Computed values

[DFT (r2SCAN)] hydrogen impurity at the CSL Σ3 (112)[1-10] symmetric tilt boundary in face-centred cubic aluminum, one segregated atom for every 0.78 nm² of boundary (remark: this method missed its lab check): segregation energy at the most stable site, relative to an interstitial site in bulk Al (negative = favorable segregation) = -0.34 eV